First-principles data

When a neutral Hf antisite on the Ti site (site 3 of 4) in monoclinic Ti4TaHf3Si8 (Pm, no. 6) (32-atom cell) is calculated with RPBE, the N(E) within ~0.4 eV of EF is 0.382 states/eV per atom.